Formula  Space group  Method  Remark  ΔH_mix relative to LuPtSn (P-62m) and LuPtIn (P-62m) [meV per atom]
orthorhombic Lu3Pt3InSn2  Amm2  LAK  doubtful: it includes the strain energy of another functional's geometry  -0.097